Computed values

Calculations on a free-standing 0.48 nm diameter [100] nanowire of rhodium aluminide (No. 221) (4 atoms per unit cell, composition Al$_{2}$Rh$_{2}$) with DFT (r2SCAN) yield a fraction of bulk bonds broken in the ideal cut (bond cutoff 3.09 Å) of 50 % and an undercoordinated atom fraction (as cut, before relaxation) of 100 %.

Calculations on the Zr–Zr pair (neutral atoms, isolated) (lowest state found, referenced to the free atoms) with scalar-relativistic Hartree-Fock (remark: not checked against measurements) yield an interaction potential at an internuclear distance of 0.3 Å of 9841.3 eV, an interaction potential at an internuclear distance of 0.4 Å of 4681.2 eV, an interaction potential at an internuclear distance of 0.45 Å of 3355.4 eV, an interaction potential at an internuclear distance of 0.5 Å of 2393.5 eV, an interaction potential at an internuclear distance of 0.6 Å of 1319.4 eV and an interaction potential at an internuclear distance of 0.7 Å of 794.0 eV.

With PBE0-D3(BJ)//ωB97X-D3(BJ), we obtain for the gas-phase dissociative ionization e⁻ + SiH2(NHtBu) → SiH2 + NHtBu⁺ (rearranged) + 2 e⁻ (remark: not checked against measurements) a thermochemical onset at 0 K of 8.28 eV.

Calculations on a C atom (bonded to O and Ru; one of 3 alike) of intact adsorbed tricarbonyl(2,3-dimethylbutadiene)ruthenium on hydroxylated monoclinic HfO2(-111), with 2.3 terminal OH and 2.3 bridging OH per nm² (coverage 0.76 per nm²) with r2SCAN on r2SCAN+rVV10 geometries yield a ground-state QTAIM charge of C of 0.96 e and a difference between the highest and lowest initial-state C 1s shifts of like atoms of 0.26 eV.